Computed values

formula & case & theory & remark & NQCC C_Q for ¹⁷O [MHz] \\
\hline
amorphous InGaZnO$_4$ (a-InGaZnO$_4$) & O atom (bonded to 2 In and 1 Ga; 2.97 Å from the defect) at an O vacancy (charge 0; the missing O was bonded to 2 Ga and 1 Zn; nearest metals Ga at 1.4 Å, Ga at 1.5 Å, Zn at 2.8 Å, In at 2.9 Å and In at 3.4 Å) & HSE06 on r2SCAN geometries & such values missed their lab check; a learned potential made the glass; includes a lasting rearrangement of the glass & 6.07 \\